Q: What does r2SCAN give for Mg3Au2Ga2 [Cmmm]?
A: The enthalpy of formation is -0.33 eV/atom.

Task: estimate the r2SCAN result for Ba$_4$O$_3$F [Pm$\bar{3}$m].
Answer: enthalpy of formation -2.77 eV/atom

Task: estimate the r2SCAN result for Pt$_{12}$Rh$_3$Cr [P4/mmm].
Answer: enthalpy of formation -0.10 eV/atom

Task: estimate the r2SCAN result for Cu$_2$Mg$_3$Sr [P6/mmm].
Answer: enthalpy of formation -0.06 eV/atom

Task: estimate the r2SCAN+rVV10 result for ordered CsSe$_{0.5}$S$_{0.5}$ [P2$_1$/c].
Answer: enthalpy of formation -1.13 eV/atom

Q: What does r2SCAN give for Hg$_9$As$_4$O$_{16}$ [R3c]?
A: The enthalpy of formation is -0.88 eV/atom.

Q: What does r2SCAN give for TaZr$_4$C$_4$ [I4/m]?
A: The enthalpy of formation is -0.86 eV/atom.

Q: What does r2SCAN give for Pt$_8$PdB$_5$ [C2/m]?
A: The enthalpy of formation is -0.21 eV/atom.

Task: estimate the r2SCAN result for Np$_3$NaRb$_4$O$_{12}$ [Im$\bar{3}$m].
Answer: enthalpy of formation -2.71 eV/atom

Task: estimate the r2SCAN+U result for the rubidium lead cerium chloride RbPb2CeCl8 [P2/m].
Answer: enthalpy of formation -1.92 eV/atom

Task: estimate the r2SCAN result for TiGa$_2$SrO$_6$ [C2/c].
Answer: enthalpy of formation -2.67 eV/atom

Task: estimate the r2SCAN result for Ga$_2$Pd$_4$Sc$_3$ [C2/m].
Answer: enthalpy of formation -0.81 eV/atom

Task: estimate the r2SCAN result for SrBeO$_4$H$_4$ [I4$_1$/acd].
Answer: enthalpy of formation -1.91 eV/atom

Q: What does r2SCAN give for Pd6Pt3Ga [P21/m]?
A: The enthalpy of formation is -0.21 eV/atom.

Q: What does r2SCAN give for Ni3Zn5 [I4/mmm]?
A: The enthalpy of formation is -0.21 eV/atom.

Task: estimate the r2SCAN result for MgCoGa4 [Pmma].
Answer: enthalpy of formation -0.17 eV/atom